Computed values

| Formula | Functional | Remark | Result |
|---|---|---|---|
| bilayer PbAs2Te4 | r2SCAN+rVV10 | this method failed a lab check: work of separation | work of separation 0.340 J/m² |
| V2GaC(10-10) on AlInAs2(100) [zincblende (110)] | r2SCAN+rVV10 | this method failed a lab check: work of separation | work of separation 1.02 J/m² |
| SrSn(010) on rhombohedral InSe(0001) | r2SCAN+rVV10 | this method failed a lab check: work of separation | work of separation 0.615 J/m² |
| F-43m InSb(110) on F-43m InP(110) | r2SCAN+rVV10 | - | work of separation 0.675 J/m²; closest atomic contact across the interface 2.55 Å; interface dipole (ID) -0.375 eV |
| Mg(0001) on SnS2(0001) | r2SCAN+rVV10 | this method failed a lab check: work of separation | work of separation 2.89 J/m² |
| InAs(110) on Si(110), coincidence cell 2 | r2SCAN+rVV10 | - | work of separation 1.66 J/m²; closest atomic contact across the interface 2.36 Å; interface dipole (ID) -0.654 eV |
| BaHBr(001) on Te(10-10) | r2SCAN+rVV10 | - | work of separation 0.228 J/m²; closest atomic contact across the interface 3.53 Å; interface dipole (ID) 0.431 eV |
| P-4m2 AlInP2(112) [zincblende (110)] on P21/c LaVO4(010) | r2SCAN+rVV10 | - | work of separation 0.984 J/m²; closest atomic contact across the interface 1.83 Å; interface dipole (ID) 0.936 eV |